Computed values

Q: What does GGA-PBEsol give for a neutral O vacancy (site 4 of 4) in Al2AsPO8 (space group I-4) (24-atom cell)?
A: The average nearest-neighbor outward relaxation at the defect site is -0.246 angstrom and the maximum host-atom displacement is 0.583 angstrom.

Q: What does r²SCAN+D3(BJ) give for Bi4S4I3Cl (space group Pm)?
A: The enthalpy of formation is -0.69 eV atom⁻¹.

Task: estimate the r²SCAN result for a (100) film of WGeSi (approx. thickness 8 Å, Pt instead of the outermost Ge).
Answer: work function φ 4.84 eV

Q: What does revPBE+D3(BJ) give for a neutral N vacancy (site 4 of 6) in In4GaAlN6 (space group P3m1) (36-atom cell, from the pure elements) (remark: doubtful: it includes the strain energy of another functional's geometry)?
A: The formation energy is 1.97 eV.

Task: estimate the LDA result for Zn substituting for Al (4-fold site) in CaInAl2As (space group P3m1) (1 in 12) (remark: doubtful: it includes the strain energy of another functional's geometry).
Answer: ΔE_sub 0.09 eV

Q: What does GGA-PBE give for the (11-20) surface of theta-tantalum nitride (slab thickness = 5.9 Å)?
A: The average DOS within approximately ±0.2 eV of the Fermi level is 0.559 states/eV per atom.

Q: What does GGA-PBE give for a sheet of ordered Al0.75Ga0.25Se (remark: doubtful)?
A: The E_vac − E_VBM is 5.67 eV.

Q: What does r²SCAN give for N substituting for C in Si5C (space group I-4m2) (1 in 5) (remark: doubtful: it includes the strain energy of another functional's geometry)?
A: The ΔE_sub is -0.19 eV.

Task: estimate the PBE0@PBE result for ordered CsCl0.5I0.5 (space group R-3m).
Answer: calculated bandgap 5.96 eV

Q: What does rVV10 give for ZrSnTe4 (space group C2/m)?
A: The average DOS within approximately ±0.4 eV of the Fermi level is 0.500 states/eV per atom.

Q: What does GGA-PBEsol give for a sheet of PtSSe?
A: The calculated bandgap is 1.52 eV.

Task: estimate the GGA-PBEsol result for a neutral C interstitial in bct Sn (space group I4/mmm) (32-atom cell).
Answer: maximum host-atom displacement 0.262 angstrom

Task: estimate the LDA result for neutral V_Ti in ordered Zr0.5Ti0.5N (space group R-3m) (28-site supercell).
Answer: average DOS within approximately ±0.4 eV of the Fermi level 0.279 states/eV per atom

Q: What does r²SCAN give for ZrTiGe2O8 (space group Immm)?
A: The K0 is 232 GPa.

Task: estimate the PET-OMat-S (machine-learned potential) result for CuRu3 (space group Pm-3m).
Answer: isotropic aggregate VS 2.841 km s⁻¹ and θD from the mean sound velocity 398.6 K

Task: estimate the LDA result for ZnGeBr6 (space group R3).
Answer: calculated minimum vertical band gap 1.308 eV